amorphous Ga-Zn oxide (Ga:Zn = 2:1), O atom (bonded to 2 Ga; 3.47 Å from the defect) at an O vacancy (charge 0; the missing O was bonded to 2 Ga and 1 Zn; nearest metals Ga at 1.7 Å, Zn at 1.7 Å, Ga at 2.4 Å, Ga at 3.2 Å and Ga at 3.5 Å)
functional: DFT-r2SCAN
remark: not checked against measurements; a learned potential made the glass; with the core hole its sign may differ
O 1s BE shift (initial state only) vs. mean O BE of the defect-free film: -0.65 eV
O 1s BE shift (initial state only, same atom, defective minus pristine): 0.01 eV

amorphous Ga-Zn-O with Ga:Zn = 1:1, O atom (bonded to 1 Ga and 2 Zn; to 2 Ga and 2 Zn without the defect; 3.19 Å from the defect) at an O vacancy (charge 0; the missing O was bonded to 1 Ga and 2 Zn; nearest metals Ga at 1.5 Å, Zn at 1.6 Å, Zn at 1.8 Å, Zn at 2.9 Å and Zn at 3.8 Å)
functional: DFT-r2SCAN
remark: not checked against measurements; a learned potential made the glass; with the core hole its sign may differ
O 1s BE shift (initial state only) vs. mean O BE of the defect-free film: -0.13 eV
O 1s BE shift (initial state only, same atom, defective minus pristine): 0.00 eV